Calculated properties

Within rev-vdW-DF2, OH adsorbed on the Ru/Si-terminated (110) facet of RuSi with CsCl-type structure at an O precoverage of 10.3 per nm² (surface cell area 0.97 nm²) (remark: this method missed its lab check on clean surfaces; the surface itself rearranges; the layer rearranges into a lower form than its reference; may include a further rebuilding of the surface) is found to have a formation energy (reference species: H2O(g), H2(g)) of -0.85 eV and a weakening of adsorption relative to the clean surface (positive if weaker) of -0.44 eV. Within rev-vdW-DF2, Al(CH3)3 on (CH3)3CN-precovered Mo(110) (2.9 (CH3)3CN/nm²) (surface cell area 1.75 nm²) (remark: an adsorbed state may be short-lived) is found to have a net QTAIM charge on the adsorbate of -0.20 e, a work-function difference between the surface with and without the adsorbate of -0.02 eV and a highest adsorbate normal-mode frequency (harmonic approximation) of 3038 cm^-1. Within harmonic transition-state theory on rev-vdW-DF2, CH3CH(CH3)OH(ads) → CH3CH(CH3)O(ads) + H(ads) on acetylacetonate-covered Rh(111) (1.9 ligands/nm²) (1.57 nm² cell, acac: acetylacetonate) (remark: this method missed its lab check on clean surfaces' barriers; the barrier may be too high, as the path starts above the reactants' lowest state; may be too fast, as any rise to the separated fragments isn't counted) is found to have a lg(k_fwd/s⁻¹) at 200 °C of 3.3, a lg(k_fwd/s⁻¹) at 300 °C of 5.0 and a lg(k_fwd/s⁻¹) at 400 °C of 6.2. F on O's site next to N on O's site in rutile GeO2 (space group P42/mnm) (charge +1, spin 1/2, about C2v symmetry, nucleus: N with 3 Ge at 1.89 to 1.97 Å, part of the defect and with the most spin) was studied in r2SCAN on HSE06 geometries (remark: in a test radical the isotropic part was over 25% off the all-electron value), where its ¹⁴N isotropic hyperfine coupling constant equals 62.3 MHz and its dipolar hyperfine coupling T of ¹⁴N (A∥ = A_iso + 2T) equals 42.2 MHz. SiF4 on free-standing monolayer MoS2 with 1/16 of the top-layer S atoms removed (molecular adsorbate, areal density 0.72 nm⁻²) was studied in r2SCAN+rVV10, where its slab deformation energy equals 0.00 eV, its adsorbate distortion energy equals 0.00 eV, its E_int between the deformed adsorbate and surface equals -0.27 eV, its non-local van der Waals contribution to the adsorption energy equals -0.19 eV, its ΔZPE_ads equals 0.01 eV and its harmonic wavenumber of the highest-frequency adsorbate mode equals 1021 cm^-1. Within rev-vdW-DF2, Rh in place of one Al atom 4.0 Å below the Al-terminated Al3Ta(110) surface is found to have a vertical position of Rh above the clean surface's outermost atoms of -3.87 Å, an off-center displacement of Rh of 0.71 Å, a shortest Rh–Al distance of 2.44 Å, a shortest Rh–Ta distance of 2.80 Å, a net charge on rhodium (Bader partitioning) of -2.42 e and a maximum relaxation distance of any host atom of 0.14 Å. An N atom (bonded to 2 C and Hf; one of 3 alike) of intact adsorbed Hf(NEtMe)4 on surface-fluorinated (-111)-oriented monoclinic HfO2 (fluorine areal density 18.3 nm⁻²) (areal coverage of 0.76 per square nanometer) was studied in PBEsol ΔSCF on r2SCAN+rVV10 geometries (remark: not checked against measurements; the surface is metastable, as it has a lower form; a bond of the surface opens), where its N 1s binding energy shift vs. N bound to 2 C and Hf in gaseous TEMAH equals 0.91 eV. Within ωB97M-V//r2SCAN+rVV10, the reaction Zr(C2H5)3* + F* → Zr vacancy + ZrF(C2H5)3(g) at a top Zr atom (originally bonded to 6 F) on (-111) crystal plane of beta-phase ZrF4, as a surface (1.80 nm² surface cell) (remark: not checked against measurements) is found to have an E_des of the etch product of 1.61 eV. Pt on Hf's site in HfZrO4 (space group P21) (an ordered alloy, with the pure elements as reservoirs) was studied in hybrid DFT (HSE06) (remark: a hybrid suits this metal reservoir poorly; not checked against measurements), where its formation energy with the Fermi level at midgap equals 10.51 eV, its stable charge state q at midgap EF equals 0.00 e, its E_form at the VBM (q = +2) equals 9.18 eV, its E_form at the VBM (q = +1) equals 9.45 eV, its E_form at the VBM (q = 0) equals 10.51 eV and its E_form at the VBM (q = -1) equals 13.40 eV. P on Si's site next to S on O's site in α-quartz SiO2 (space group P3221) (charge 0, spin 1/2, about C1 symmetry, nucleus: O with 1 P at 1.59 Å and 1 Si at 1.63 Å, 1.59 Å from the atom with the most spin) was studied in r2SCAN on HSE06 geometries (remark: this charge is never the stable one), where its ¹⁷O nuclear quadrupole coupling e²Qq/h equals -7.45 MHz and its Voronoi atomic spin population ρ equals 0.013 electrons. Within rev-vdW-DF2//r2SCAN+rVV10, the reaction O-H* + Ta(OEt)5 → O-Ta(OEt)4* + EtOH (first ligand exchange) on hydroxylated α-Al2O3(0001) with 15.3 bridging OH per nm² (1.37 nm² supercell) (remark: r2SCAN+rVV10 missed its lab check on barriers; crowded by its periodic images) is found to have a barrier height ΔE‡ referenced to the adsorbed reactant state of 0.48 eV, a relative energy of the TS (separated reactants = 0) of -1.42 eV and a back-reaction barrier from the surface-bound products of 0.52 eV. gaseous SiF3(iPr-amd) (name: (N,N'-diisopropylacetamidinato)trifluorosilane) was studied in binary-encounter-Bethe (BEB) theory on G0W0 levels//ωB97X-D3(BJ) (remark: not checked against measurements), where its total electron-impact ionization cross section at 10 eV equals 0.152 Å², its total electron-impact ionization cross section at 12 eV equals 0.475 Å², its total electron-impact ionization cross section at 15 eV equals 2.36 Å², its total electron-impact ionization cross section at 20 eV equals 8.53 Å², its total electron-impact ionization cross section at 30 eV equals 18.7 Å² and its total electron-impact ionization cross section at 50 eV equals 28.1 Å². Within LAK on r2SCAN geometries, a Ga atom (bonded to 4 O; 3.76 Å from the defect) at an O vacancy holding two H (charge +2; as one H on metal and a hydroxyl; the missing O was bonded to 3 Ga; nearest metals Ga at 1.7 Å, Ga at 2.1 Å, Ga at 2.9 Å, Ga at 3.3 Å and Ga at 3.4 Å) in glassy Ga2O3 (remark: such values missed their lab check; a learned potential made the glass) is found to have a ⁷¹Ga QCC (C_Q) of -26.4 MHz. the reaction SiH(CH3)3(g) → SiC(s) + H2(g) + 2 CH4(g) was studied in RPBE//rev-vdW-DF2 (remark: not checked against measurements), where its reaction energy (electronic) equals -0.05 eV, its reaction free energy at 200 °C with each gas at 1 bar equals -1.16 eV, its reaction free energy at 300 °C with each gas at 1 bar equals -1.35 eV and its reaction free energy at 400 °C with each gas at 1 bar equals -1.54 eV. Vanadium substituting for Zr in monoclinic ZrO2 (space group #14) (charge -1, spin 1, about C1 symmetry, nucleus: O with 3 Zr at 2.13 to 2.21 Å and 1 V at 2.33 Å, 2.33 Å from the atom with the most spin) was studied in hybrid DFT (HSE06), where its isotropic part of the ¹⁷O hyperfine tensor equals 1.28 MHz, its ¹⁷O dipolar hyperfine coupling T (A∥ = a_iso + 2T) equals 0.76 MHz, its ¹⁷O nuclear quadrupole coupling e²Qq/h equals -0.49 MHz, its quadrupole asymmetry parameter equals 0.42, its Voronoi atomic spin population ρ equals 0.000 electrons and its l = 1 component of the spin population in the atom's PAW sphere equals -0.007 electrons. Within rev-vdW-DF2//r2SCAN+rVV10, SiMe3(NHSiMe3) adsorbed on hydroxylated wurtzite ZnO(0001), with 5.6 bridging OH per nm² (molecular adsorbate, areal density 0.92 nm⁻²) (remark: not checked against measurements; the slab has an unscreened polarization field; a bond of the surface opens) is found to have an energy of adsorption, negative when adsorption is favorable of -0.83 eV. Within LAK on r2SCAN+rVV10 geometries, 2H-stacked WSe2 (P63/mmc) in which rhenium substitutes for 3.12% of the tungsten atoms (impurity density 5.0×10²⁰ cm⁻³) (bulk, supercell with neutral dopants, fixed undoped r2SCAN+rVV10 lattice, Wyckoff site symmetry mm2, spin-orbit coupling omitted) (remark: not checked against measurements; another form is close in energy, and other methods may prefer it) is found to have a change in VBM energy due to doping, with the host atom cores as reference of -0.023 eV, a Bloch spectral weight of the VB edge of 98 %, a percentage contribution of rhenium to the valence band maximum (VBM) of 2.6 %, a spin splitting at the top of the valence band (E_minority − E_majority) of 0.037 eV, a doping-induced conduction band edge shift (aligned at the host cores) of 0.003 eV and a spectral weight retained by the conduction band edge of 85 %. a single Ni adatom on diamond(111) with one H on each top C atom was studied in r2SCAN+rVV10 (remark: this method missed its lab check on metal adatoms; it has partly or wholly broken a bond of the surface), where its E_ads (vs. isolated atom, negative = bound) equals -0.914 eV. Within DFT (LDA), zinc blende GaN with Be on 25% of the cation sites and Hf on 25% of the cation sites (stress-free, one quasi-random Ga24Be12Hf12N48 cell) (remark: not checked against measurements) is found to have a ΔE vs. wurtzite (B4) of 70.0 meV per formula unit. An O vacancy (charge 0; 4.5 Å into the amorphous HfO2 from the SiO2/HfO2 interface nearest the channel's upper face; nearest its centre are Hf at 1.8 Å, Hf at 1.9 Å and O at 2.2 Å) in a stack of Si(001)/SiO2/HfO2 stack was studied in PBEsol on HSE06 geometries (remark: atoms' shifts narrowly missed their lab check; one small model of the interface), where its Hf 4f ΔBE due to the defect (initial state, single atom, r = 1.8 Å from the defect centre) equals -0.45 eV, its Hf 4f ΔBE due to the defect (initial state, single atom, r = 1.9 Å from the defect centre) equals -0.23 eV, its O 1s ΔBE due to the defect (initial state, single atom, r = 2.2 Å from the defect centre) equals -0.02 eV, its Hf 4f ΔBE due to the defect (initial state, single atom, r = 2.3 Å from the defect centre) equals -0.39 eV, its O 1s ΔBE due to the defect (initial state, single atom, r = 2.3 Å from the defect centre) equals 0.21 eV and its initial-state contribution to the defect-induced O 1s binding-energy shift ΔEB, averaged over 2 atoms 2.8 Å from the defect center (algebraically lower of 2 distinct shifts at that distance) equals -0.05 eV. Within HSE06 on r2SCAN geometries, an O atom (bonded to 1 Ga and 3 Zn; 3.02 Å from the defect) at interstitial H (charge -1; as a hydroxyl; nearest metals Zn at 2.4 Å, Zn at 2.4 Å, Zn at 2.5 Å, Ga at 2.6 Å and Zn at 2.8 Å) in Ga-Zn-O in the amorphous phase (Ga:Zn at. ratio 1:5) (remark: such values missed their lab check; a learned potential made the glass; metals trap two of the electrons, and in HSE06 such forms are almost never as stable as charge +1) is found to have a ¹⁷O C_Q of 5.03 MHz. A Zn atom (bonded to 5 O; 3.99 Å from the defect) at interstitial H (charge -1; as H on metal; nearest metals In at 1.8 Å, In at 2.1 Å, Zn at 2.2 Å, Zn at 2.4 Å and Zn at 3.2 Å) in In-Ga-Zn oxide (amorphous, 1:1:4 metal atomic ratio) was studied in DFT (r2SCAN) (remark: not checked against measurements; a learned potential made the glass; usually not the lowest form at this charge; without the cell's charged background, about 0.2 eV higher per unit of positive charge; with the core hole its sign may differ), where its initial-state Zn 1s core-level binding energy shift relative to the Zn average in the defect-free film equals -0.07 eV and its Zn 1s binding energy shift without final-state effects, relative to the same atom in the absence of the defect equals -0.23 eV. The P–vacancy complex (P_In–V_In) in ZB InP (charge 0, spin 1/2, about Cs symmetry, nucleus: In with 4 P at 2.55 to 2.57 Å, 2.55 Å from the atom with the most spin) was studied in PBEsol on HSE06 geometries (remark: a lower, rearranged state exists; the isotropic part lacks core polarization), where its ¹¹⁵In isotropic hyperfine constant equals -71.5 MHz and its axial component of the ¹¹⁵In hyperfine tensor, (A∥ − a_iso)/2 equals -1.29 MHz. Within LAK on r2SCAN geometries, a Zn atom (bonded to 4 O; 3.37 Å from the defect) at interstitial H (charge -1; as H on metal; nearest metals In at 1.8 Å, In at 1.9 Å, Zn at 2.7 Å, Zn at 3.4 Å and In at 3.4 Å) in In-Ga-Zn oxide (amorphous, 5:1:3 metal atomic ratio) (remark: such values missed their lab check; a learned potential made the glass; usually not the lowest form at this charge; includes a lasting rearrangement of the glass) is found to have a C_Q (e²qQ/h) of ⁶⁷Zn of -22.4 MHz. Within DFT (r2SCAN), a Ga atom (with a share of the trapped electrons; neighbours O at 1.88, 1.90 and 2.02 Å; nearest metal Ga at 2.44 Å; 1.7 Å from the defect) at an O vacancy (charge 0; the missing O was bonded to 2 Ga and 1 Zn; nearest metals Ga at 1.6 Å, Ga at 1.7 Å, Zn at 2.7 Å, Ga at 3.4 Å and Zn at 3.5 Å) in amorphous In-Ga-Zn oxide (In:Ga:Zn = 2:3:1) (remark: not checked against measurements; a learned potential made the glass; with the core hole its sign may differ) is found to have an initial-state Ga 1s core-level binding energy shift relative to the Ga average in the defect-free film of 0.47 eV and a Ga 1s binding energy shift without final-state effects, relative to the same atom in the absence of the defect of 0.06 eV. Within RPBE on r2SCAN geometries, a primary As recoil in AlAs (space group #216) (17.2 eV PKA bonded to 4 Al, 144-atom supercell, 0 K, recoil along [0.75 0.4 1], 54° from the direction to a bonded neighbor, impact parameter 1.4 Å relative to the As atom 3.8 Å ahead, single trajectory) (remark: not checked against measurements) is found to have a stored energy of the relaxed damage of 6.89 eV. Within hybrid DFT (HSE06), oxygen vacancy in 3:2:1 amorphous In-Ga-Zn oxide (In:Ga:Zn cation ratio) (structure 6, 174 atoms per cell) (remark: a learned potential made the glass; not checked against measurements; the RPA puts such levels lower in energy) is found to have a (+2/0) charge transition level below the conduction band minimum, between the most stable site of each charge state of -0.48 eV. An O atom (neighbours Zn at 2.01 Å (which has 4 O), Ga at 2.17 Å (5 O), In at 2.18 Å (6 O), In at 2.27 Å (6 O)) in In-Ga-Zn oxide (amorphous, 2:1:2 metal atomic ratio) (pristine, quenched model 5, 1 eV broadening, energies calibrated against the measured ZnO peak) was studied in LAK with a full core hole on r2SCAN geometries (remark: such values missed their lab check; a learned potential made the glass), where its leading-edge position of the O K-edge XAS at σ_abs = 0.25 Mb equals 531.77 eV, its O K-edge XAS intensity-weighted average energy (IWAE, 528–548 eV) equals 537.99 eV, its O K-edge XAS peak position (1st of 3 peaks) equals 534.0 eV, its O K-edge photoabsorption peak location (no. 2 of 3) equals 538.9 eV and its energy of the 3rd of 3 absorption maxima at the oxygen K edge equals 544.3 eV. Si–O bond cleavage in Si(OH)2F-OSiH3 (a cluster model of SiO2) by F⁻ in aqueous solution (4 extra explicit H2O, [etchant] = 1 M, associative pathway) was studied in PBE0-D3(BJ)/SMD//B3LYP-D4 (remark: this method missed its lab check; the change with temperature is unreliable), where its log10 of the reaction rate per bond in 1/s from the Eyring equation at 80 °C with 1 M etchant equals 2.7. The reaction Nb-O + NH3 → Nb-NH2 + H-O of one molecule with one Nb-O bond in Nb2O5 with an amorphous structure (one representative site, d(Nb–O) = 2 Å, ∠Nb–O–Nb = 148°, attacked Nb bound to 6 O, leaving O to 2 Nb) was studied in r2SCAN on r2SCAN+rVV10 geometries (remark: barely checked against measurements; a learned potential made the glass; other bonds change too; probably about 0.2 eV too low, to judge by coupled cluster on molecules; the search is unsure in glasses with a metal; includes the molecule's move from another atom, where it may react more easily; the attacked bond doesn't fully break), where its barrier height from the molecule's lowest-energy configuration adjacent to the bond equals 2.39 eV. the gas-phase abstraction Cu(hfac)(vtms) + OH → Cu(Si(CH2)(CH3)2(CHCH2))(hfac) + H2O (hfac: hexafluoroacetylacetonate, vtms: vinyltrimethylsilane, SiC5H12) was studied in PW6B95-D3(BJ)//ωB97X-D3(BJ) (remark: the same calculation in ωB97M-V missed its lab check on transition metals' reaction enthalpies), where its ΔrH(298 K) equals -70.4 kJ/mol. Within hybrid DFT (HSE06), Au substituting for Mo in α-MoO3 (space group #62) is found to have a ZPL position for electron capture by a center of charge +1 of 2.46 eV, a lattice relaxation energy for electron capture by the +1 charge state of 0.84 eV, a mean energy of the phonons coupled to electron capture by a center of charge +1 of 77 meV, a HR factor S, lower limit (e⁻ capture, charge state +1) of 10.9, a classical electron capture barrier ΔEb (initial charge +1) of 0.79 eV and an emission peak energy for radiative electron capture in charge state +1 of 1.62 eV.